Calculated properties

Compound & Space group & Case & measured & Method & Remark & Result \\
\hline
AuCu3 & I4/mmm, no. 139 & - & - & GGA-PBEsol & - & average DOS within approximately ±0.2 eV of the Fermi level 0.287 states/eV per atom; average Fermi velocity 10.23 10⁵ m/s; orientationally averaged unscreened plasma frequency 8.022 eV; ωp (basal plane) 7.777 eV; ωp ∥ c 8.491 eV; directionally averaged resistivity–mean free path product 8.024 10⁻¹⁶ Ω m² \\
WGe2 (tungsten digermanide) & P6222, no. 180 & fixed CrGe2 cell & - & GGA-PBEsol & without LO-TO splitting & maximum zone-center phonon frequency (no LO-TO splitting) 297 cm⁻¹ \\
CdGeAs2 & P-4m2 & - & CdGeAs2 (I-42d): bulk modulus = 69.7 GPa & GGA-PBEsol & - & incompressibility 59 GPa \\
Lu2In2GaN5 & R-3m, no. 166 & - & - & SevenNet-l3i5 (machine-learned potential) & - & average volume per atom 12.5 Å3/atom \\